DFT results

With HSE06@PBE, we obtain for hydrogen (Cmmm, orthorhombic) a computed band gap of 9.8 eV. When H2 (solid, P63/mmc) is measured, the optical gap is 10.9 eV (electronic excitation threshold at zero pressure).

Calculations on MgGeO₂ (P4mm, tetragonal) (at 6 GPa) with HSE06@PBE yield a computed band gap of 2.1 eV.

Calculations on AlBaSiH (P3m1, trigonal) (+1% biaxial strain in the (10-10) plane) with HSE06@PBE yield a computed band gap of 1.1 eV.

Calculations on ZnTe (P63mc) with HSE06@PBE yield a computed band gap of 1.9 eV. Experiment gives ZnTe (cubic, F-43m) a band gap of 2.28 eV (300 K, direct).

With r2SCAN, we obtain for HfRuSrBaO₆ (F4̄3m, cubic) a computed band gap of 0.0 eV.

Calculations on CoAg intermetallic (P6̄m2, hexagonal) (-2% uniaxial strain along [11-20]) with WC yield a computed band gap of 0.0 eV.

Calculations on diamond (carbon) (at 3 GPa) with r2SCAN yield a computed band gap of 4.3 eV. When C (diamond, Fd-3m) at ambient pressure is measured, the band gap is 5.4 eV (298 K).

With PBE+D3(BJ), we obtain for the indium gallium aluminum oxide InGaAl₂O₆ (Cm, monoclinic) a computed band gap of 2.0 eV.